First-principles data

3R-tungsten disulfide (R3m)
functional: revTPSS
remark: doubtful: it includes the strain energy of another functional's geometry
E − E_2H: 1.34 meV atom⁻¹

cubic NbSe2 (niobium diselenide) (Pa-3)
functional: MACE-MPA-0 (machine-learned potential)
remark: doubtful: it includes the strain energy of another functional's geometry
E − E_2H: 441.9 meV atom⁻¹

ReTe2 (Pa-3)
functional: PBEsol
remark: doubtful: it includes the strain energy of another functional's geometry
E − E_2H: -5.30 meV atom⁻¹